Computed values

the second saddle point along the reaction path for In–Sb bond rupture by H3PO4 in water-solvated In(OH)2(H2O)-SbH2 (cluster model for InSb) (3 further explicit waters, etchant at 1 mol/L, a path on which the metal first binds the new group; at this point: 2 H transfers) was studied in B3LYP-D4/C-PCM, where its indium–antimony separation along the bond to the leaving group equals 2.769 Å and its abs(ν_imag) equals 617 cm⁻¹.
Within B3LYP-D4/C-PCM, aqueous In(OH)2(H2O)-SbH2 (before any attack on the bond shown by the dash) is found to have an indium–antimony separation along the bond to the leaving group of 2.779 Å.
the third transition state in the aqueous oxidation of the In-Sb bond of InCl2(H2O)-SbH2 (a cluster model of InSb) by H2O2 (3 further explicit waters, etchant at 1 mol/L, multistep oxidation; at this point: In-Sb breaks) was studied in B3LYP-D4/C-PCM (remark: the vibrations don't confirm a saddle), where its indium–antimony separation along the bond to the leaving group equals 3.690 Å and its abs(ν_imag) equals 16 cm⁻¹.
Within B3LYP-D4/C-PCM, the first intermediate in the aqueous cleavage of the In-Sb bond of In(OH)2(H2O)-SbH2 (a cluster model of InSb) by H3PO4 (3 further explicit waters, etchant at 1 mol/L, a path on which the metal first binds the new group; at this point: with the bond whole and a new group other than water on the metal) is found to have an indium–antimony separation along the bond to the leaving group of 2.770 Å.